DFT results

| Formula | Symmetry | System | Functional | Result |
|---|---|---|---|---|
| RhCo | C2/m | (001) surface, 8.6 Å film | PBEsol | mean nearest-neighbour distance 2.492 Å; slab thickness d between the centres of the outermost atoms 7.338 Å; smallest interatomic separation 2.456 Å |
| In2GaTeSe2 | Cm | two-dimensional structure, 2 layers | HSE06+D3 | mean nearest-neighbour distance 2.618 Å; thickness t measured between outermost atomic centres 14.12 Å; avg. interlayer spacing 8.662 Å |
| WPtNi2 (100) surface | I-4m2 | 7.3 Å film | r²SCAN | mean nearest-neighbour distance 2.495 Å; slab thickness d between the centres of the outermost atoms 5.489 Å; smallest interatomic separation 2.425 Å |
| ScCuSnS3 (110) surface | Cmc21 | 7.2 Å film | HSE06 | mean nearest-neighbour distance 2.360 Å; slab thickness d between the centres of the outermost atoms 7.257 Å; smallest interatomic separation 2.204 Å |
| NbMn2 | P63/mmc | (10-10) surface, 8.2 Å film | PBEsol | mean nearest-neighbour distance 2.392 Å; slab thickness d between the centres of the outermost atoms 6.641 Å; smallest interatomic separation 2.144 Å |
| Pd4Ag3Ga (100) surface | I4/mmm | 4.2 Å film | r²SCAN | mean nearest-neighbour distance 2.609 Å; slab thickness d between the centres of the outermost atoms 3.407 Å; smallest interatomic separation 2.503 Å |
| RbCuCl3 (100) surface | I4/mcm | 3.5 Å film | r²SCAN | mean nearest-neighbour distance 2.423 Å; slab thickness d between the centres of the outermost atoms 2.525 Å; smallest interatomic separation 2.174 Å |
| Co4NiIn5 | P4/mmm | (110) surface, 8.7 Å film | PBEsol | mean nearest-neighbour distance 2.613 Å; slab thickness d between the centres of the outermost atoms 6.983 Å; smallest interatomic separation 2.547 Å |
| InAu3Sn3 | R-3 | (10-11) surface, 13.1 Å film | r²SCAN | mean nearest-neighbour distance 2.763 Å; slab thickness d between the centres of the outermost atoms 11.44 Å; smallest interatomic separation 2.732 Å |
| rocksalt PuSb (001) surface | - | 6.2 Å film | PBEsol | mean nearest-neighbour distance 3.093 Å; slab thickness d between the centres of the outermost atoms 3.578 Å; smallest interatomic separation 3.093 Å |
| YbGa (110) surface | Pm-3m | 5.0 Å film | r²SCAN | mean nearest-neighbour distance 3.012 Å; slab thickness d between the centres of the outermost atoms 2.923 Å; smallest interatomic separation 3.012 Å |
| LaPtPdGa2 (100) surface | P4/nmm | 4.3 Å film | r²SCAN | mean nearest-neighbour distance 2.573 Å; slab thickness d between the centres of the outermost atoms 2.666 Å; smallest interatomic separation 2.466 Å |